{"formula": "Mn2CoGeTe2", "sg": "P63/mmc, #194", "xc": "r2SCAN", "remark": "the magnetic order is undecided", "largest atomic moment [μB]": 3.77, "magnetisation [T]": 0.76, "size of the spin polarisation at Fermi level [%]": 15, "lead of parallel spins over the best other order [meV per magnetic atom]": 0.4}
{"formula": "AlSiCN", "sg": "Pmn21, #31", "xc": "r2SCAN", "calculated least direct gap [eV]": 4.22}
{"formula": "AlGa2Mg6LiTe9", "sg": "Cm, #8", "case": "gap: HSE06, wavelength: 589, thickness: 500", "xc": "an independent-particle absorption spectrum with spin-orbit coupling (r2SCAN, with HSE06's shift)", "calculated height of the onset of absorption above the band gap with spin-orbit coupling [eV]": 0.25, "refractive index at 589 nm with spin-orbit coupling": 2.59, "birefringence at 589 nm with spin-orbit coupling": 0.123}
{"formula": "SrZnGaSi5As2", "sg": "P3m1", "xc": "r2SCAN", "density [g/cm³]": 3.90, "energy above competing phases [meV/atom]": 118, "cohesive energy [eV/atom]": 3.80, "states at Fermi level [per eV per atom]": 0.13}
{"formula": "Ca2CuZn2P3", "sg": "P63/mmc", "xc": "r2SCAN", "shear modulus [GPa]": 53, "Young's modulus [GPa]": 129}
{"formula": "Hf3ON3Cl", "sg": "R-3m, #166", "xc": "r2SCAN", "energy of formation [eV per atom]": -2.24}
{"formula": "ScIn2S4", "sg": "Imma", "case": "spin-orbit: if heavy", "xc": "linear response in r2SCAN", "electron-phonon coupling λ": 1.18}
{"formula": "LiBe intermetallic", "sg": "Fd-3m, #227", "case": "spin-orbit: if heavy", "xc": "anisotropic Eliashberg theory in r2SCAN", "superconducting temperature by anisotropic Eliashberg theory in r2SCAN, with any correction for spin-orbit coupling [K]": 4.3}
{"formula": "CoRhAl6 intermetallic", "sg": "P31m, #157", "case": "spin-orbit: if heavy", "xc": "r2SCAN", "resistivity at 300 K of a square wire 8 nm wide in r2SCAN, with any correction for spin-orbit coupling [μΩ cm]": 52.1}
{"formula": "protactinium germanide (PaGe)", "sg": "Fm-3m, #225", "xc": "PBEsol", "density [g/cm³]": 10.45, "energy above competing phases [meV/atom]": 131, "states at Fermi level [per eV per atom]": 1.44}
{"formula": "LiMgPtCd intermetallic", "sg": "F-43m, #216", "xc": "r2SCAN+rVV10", "calculated band gap [eV]": 0.00}
{"formula": "In3Li2NaSe3S3", "sg": "P31m, #157", "xc": "r2SCAN", "shear modulus [GPa]": 23, "Young's modulus [GPa]": 58}
{"formula": "CsHg2AlTe4", "sg": "P3121", "case": "temperature: 300", "xc": "Boltzmann equation in PET-MAD, on a structure that the potential relaxed and DFT didn't", "mean lattice thermal conductivity at 300 K by the Boltzmann equation in a learned potential [W/(m K)]": 0.25, "lattice thermal conductivity in its best direction at 300 K by the Boltzmann equation in a learned potential [W/(m K)]": 0.30, "lattice thermal conductivity in its worst direction at 300 K by the Boltzmann equation in a learned potential [W/(m K)]": 0.15, "ratio of the best direction's lattice thermal conductivity to the worst's at 300 K by the Boltzmann equation in a learned potential": 1.94, "mean lattice thermal conductivity with one isotope of each element at 300 K by the Boltzmann equation in a learned potential [W/(m K)]": 0.25, "mean width of the phonons, as a share of their frequency, at 300 K by the Boltzmann equation in a learned potential [%]": 5.00}
{"formula": "(111) ordered Sr0.25Ca0.75Cl2 surface", "sg": "Pm-3m, #221", "xc": "r2SCAN", "ionization potential [eV]": 7.61}
{"formula": "sodium calcium niobium oxide (Na2CaNb4O8)", "sg": "Cmce, #64", "xc": "the Bethe-Salpeter equation (on r2SCAN's bands, from G0W0's gap)", "calculated photon energy of the first bright exciton (counted from G0W0's gap) [eV]": 2.14}
{"formula": "Nb5B4N2", "sg": "Immm", "xc": "r2SCAN", "shear modulus [GPa]": 203, "Young's modulus [GPa]": 498}
{"formula": "Cs2GeCl3F", "sg": "Pnma, #62", "xc": "r2SCAN", "energy of formation [eV per atom]": -1.99}
{"formula": "Ba4Au3Sn31 intermetallic", "sg": "R3m, #160", "xc": "r2SCAN", "energy of formation [eV per atom]": -0.21}
{"formula": "Tl3ReO6", "sg": "P-1", "case": "(001) surface", "xc": "r2SCAN", "surface energy [J/m²]": 0.10}
{"formula": "double perovskite CoCa2TeO6", "xc": "r2SCAN+U", "free path beyond which half of the heat is carried at 300 K by the Boltzmann equation in r2SCAN+U [nm]": 24.8, "share of the heat-carrying phonons' scattering that is by four-phonon collisions at 300 K by the Boltzmann equation in r2SCAN+U [%]": 8.9}
{"formula": "barium copper oxide (BaCu2O4)", "sg": "Cmmm, #65", "xc": "r2SCAN+U", "bulk modulus [GPa]": 67}
{"formula": "Ga2BaLiNaO2N2", "sg": "P2/m, #10", "xc": "LDA", "volume [Å³ per atom]": 12.5}
{"formula": "Nb2ON2F", "sg": "Fmmm, #69", "xc": "r2SCAN", "volume [Å³ per atom]": 13.6}
{"formula": "zinc platinum tin oxide (Zn2Pt2SnO8)", "sg": "Pnnm, #58", "xc": "r2SCAN", "density [g/cm³]": 7.99, "energy above competing phases [meV/atom]": 86, "cohesive energy [eV/atom]": 4.25}
{"formula": "Na2PdTeSe", "sg": "Imm2", "case": "(010) surface", "xc": "r2SCAN+rVV10", "surface energy [J/m²]": 0.44}
{"formula": "Tm2ReAl3 intermetallic", "sg": "P63/mmc, #194", "xc": "r2SCAN", "volume [Å³ per atom]": 18.8}
{"formula": "Mg6B2N", "sg": "P-6m2, #187", "case": "spin-orbit: if heavy", "xc": "linear response in r2SCAN", "electron-phonon coupling λ in r2SCAN, with any correction for spin-orbit coupling": 0.58}
{"formula": "In4HgP4S", "sg": "R3m, #160", "xc": "derived from AMSET without the carriers' screening of phonons (r2SCAN's bands fitted to HSE06's, with spin-orbit coupling), and from the phonons' Boltzmann equation (r2SCAN+rVV10)", "peak figure of merit with holes at 600 K for the lattice scaled from 300 K": 0.28}
{"formula": "silver zinc tin sulfide (Ag2ZnSnS4)", "sg": "Pc, #7", "xc": "r2SCAN+rVV10", "shear modulus [GPa]": 16, "Young's modulus [GPa]": 45}
{"formula": "LaB3O6", "sg": "C2/c", "xc": "r2SCAN", "shear modulus [GPa]": 56, "Young's modulus [GPa]": 147}
{"formula": "magnesium titanium nitride (MgTi3N4)", "sg": "I4/mmm, #139", "xc": "r2SCAN", "redness a* less yellowness b*": 10}
{"formula": "magnesium gallium nitride (Mg3Ga3N5)", "sg": "P2/m, #10", "xc": "HSE06", "net moment [μB per atom]": 0.00}